Calculations on a neutral N interstitial in YIrAsO in P4/nmm (32-atom cell, from the pure elements) with r2SCAN yield a defect formation energy of 1.5 eV. With PBEsol, we obtain for Nb2ZrCr in #65 a lattice constant a of 4.377 Å, a lattice constant b of 4.438 Å, a lattice constant c of 6.981 Å, a density of 8.058 g/cm³, a mean distance to the nearest neighbour of 2.724 Å and a mean distance from Zr to its 8 nearest neighbours of 2.983 Å. With optB88-vdW, we obtain for AgGa2Al5 in C2/m a density of states within about 0.4 eV of the Fermi level of 0.347 states/eV per atom. As measured, PtS2 (P-3m1) has a band gap of 0.95 eV (layer-type structure). With N12-SX, we obtain for 1T-PtS2 in P-3m1 a calculated widest gap near the Fermi level of 1.554 eV and a calculated gap between filled and empty levels of 1.554 eV. With PBEsol, we obtain for SnGe4O9 in #5 a calculated widest gap near the Fermi level of 3.114 eV and a calculated gap between filled and empty levels of 3.114 eV. With r2SCAN+SOC, we obtain for the (110) face of Zr3Au in #123 (t_film = 11.3 Å) a work function of 3.8 eV. Calculations on a neutral missing gold atom (site 1 of 4) in Au4In3Sb3 in #156 (30 atoms per supercell, pure elements as reference) with PET-MAD-S 1.6 (machine-learned potential) yield a defect formation energy of 0.3 eV. With HSEsol, we obtain for the (110) face of Ag2PdCoF6 in #2 (t_film = 6.4 Å) a net moment of 0.3 μB per atom. Calculations on neutral gold on the niobium site in Nb2Pt9Au in #123 (simulation box of 24 atoms) with HSE12s yield a density of states within about 0.4 eV of the Fermi level of 0.601 states/eV per atom. Calculations on Al substituting for Si in CuGaSiO4 in I212121 (1 in 4) with HSE06 (remark: doubtful: the k-mesh, or the interpolation on it, may be too coarse) yield a calculated gap between filled and empty levels of 0.097 eV. Calculations on a two-dimensional crystal of Sn2O3 in #148 (2-layer slab) with SOGGA yield an ionization potential of 5.3 eV. Calculations on LiSr3Ru2O9 in P-3 with PBEsol yield a density of states within about 0.4 eV of the Fermi level of 0.562 states/eV per atom.